Computed values

Q: What does rMS-RPBEl give for Ba4AsTe3 (No. 221)?
A: The E_form is -1.59 eV per atom.

Task: estimate the DFT-PBEsol result for NbMoRuCo3 (R3m).
Answer: density of states within about 0.2 eV of the Fermi energy 1.590 states/eV per atom, spin polarization near E_F -5.38 % and maximum atom-resolved spin moment 0.292 Bohr magnetons